DFT results

According to ωB97M-V//ωB97X-D3(BJ), gaseous GeMe2(OMe) (name: methoxodimethylgermanium) has a weight of Ge-centered 4p orbitals in the vertical-ionization hole orbital of 49 %, a weight of Ge-centered 4s orbitals in the vertical-ionization hole orbital of 14 %, a weight of C-centered 2p orbitals in the vertical-ionization hole orbital of 12 %, a weight of O-centered 2p orbitals in the vertical-ionization hole orbital of 12 %, a weight of H-centered 1s orbitals in the vertical-ionization hole orbital of 7 % and a root-mean-square radius of the orbital emptied on vertical ionisation of 1.8 Å.